Simulation summary

compound; space group; case; theory; remark; surface energy γ [J/m²]
orthorhombic In5Ge (100) surface; Cmmm, No. 65; 10.6 Å thick layer; HSE03; doubtful: it includes the strain energy of another functional's geometry; 0.29
monoclinic Ga2ZnBa8 (110) surface; C2/m, No. 12; 5.5 Å thick layer; PBEsol; -; 0.34
orthorhombic BiCuCa (010) surface; Pnma, No. 62; 9.2 Å thick layer; HISS; doubtful: it includes the strain energy of another functional's geometry; 0.71
monoclinic IrSrO4 (001) surface; C2/c, No. 15; 10.2 Å thick layer; PBEsol; -; 0.51
orthorhombic Ag2BaTe2 (010) surface; Pnma, No. 62; 9.2 Å thick layer; LDA; doubtful: it includes the strain energy of another functional's geometry; 0.52
orthorhombic CuGe2As3 (100) surface; Imm2, No. 44; 4.0 Å thick layer; PBEsol; -; 0.59
tetragonal ordered MgZr0.5Ti0.5 (110) surface; P4mm, No. 99; 4.2 Å thick layer; SCAN+rVV10; doubtful: it includes the strain energy of another functional's geometry; 1.37
CoNiZnGe; F-43m; (110) surface, 6.0 Å film; HSE06; doubtful: it includes the strain energy of another functional's geometry; 1.24
orthorhombic Cu5Sc6Mg (010) surface; Cmmm, No. 65; 6.9 Å thick layer; HSE06; doubtful: it includes the strain energy of another functional's geometry; 1.34
TaMoSi; Pnma; (001) surface, 8.0 Å film; LDA; doubtful: it includes the strain energy of another functional's geometry; 2.76
orthorhombic ZnTa2Ti2 (001) surface; Fmmm, No. 69; 11.0 Å thick layer; r2SCAN; -; 2.37
tetragonal Co5V2Ta (100) surface; I4/mmm, No. 139; 5.4 Å thick layer; BEEF-vdW; doubtful: it includes the strain energy of another functional's geometry; 2.83
rhombohedral NiPtHf2Si2 (11-20) surface; R3m, No. 160; 8.3 Å thick layer; LDA; doubtful: it includes the strain energy of another functional's geometry; 2.44
orthorhombic SnS (stannous sulfide); P212121, No. 19; (010) slab, 14.8 Å thick layer; r2SCAN; -; 0.33
tetragonal In8Mg (001) surface; I4/mmm, No. 139; 9.8 Å thick layer; BEEF-vdW; doubtful; 0.34
B19 AuTi martensite (100) surface; -; 4.6 Å thick layer; EAM (force field); -; 1.03
orthorhombic BiCuS2 (100) surface; Fdd2, No. 43; 9.5 Å thick layer; LDA; doubtful: it includes the strain energy of another functional's geometry; 0.39
rhombohedral Ru (elemental ruthenium); R-3m, No. 166; (0001) slab, 17.1 Å thick layer; PBEsol; -; 2.86
K2HgTe2; C2/m; (010) surface, 10.6 Å film; r2SCAN; -; 0.14
tetragonal Hf2Ge (101) surface; I4/mcm, No. 140; 10.2 Å thick layer; r2SCAN; -; 2.14
orthorhombic Co5Ti (100) surface; Cmmm, No. 65; 3.5 Å thick layer; MACE-MPA-0 (machine-learned potential); -; 2.40
tetragonal MgBaAsF (100) surface; P4/nmm, No. 129; 8.7 Å thick layer; r2SCAN; -; 0.80
Mg3Y3CuZn2; P-62m; (10-10) surface, 12.8 Å film; PBEsol; -; 1.31
tetragonal CuUPO (100) surface; P4/nmm, No. 129; 5.6 Å thick layer; MACE-MPA-0 (machine-learned potential); -; 1.33